First-principles data

At the ωB97X-D3(BJ) level, the reactant complex of the gas-phase protolysis Ti(NH2)3I + NH3 → Ti(NH2)4 + HI (singlet) shows a H–I distance (bond formed in the reaction) of 3.11 Å and a Mayer bond order (MBO) of the H–I bond created during the reaction of 0.00.